DFT results

We ran r2SCAN on a Fe-on-In substitution (Fe(In)) (next to 1 As and 3 P) in trigonal In₂AsP in P3m1 (on 1 of 18 sublattice sites) and found that its net spin magnetisation per cell is 5.003 μB and its maximum atom-resolved spin moment is 3.607 μB.

We ran optB88-vdW on the rock-salt ZrC (001) surface in Fm3̄m (14.1 Å slab) and found that its calculated VBM–CBM gap is 0.00 eV.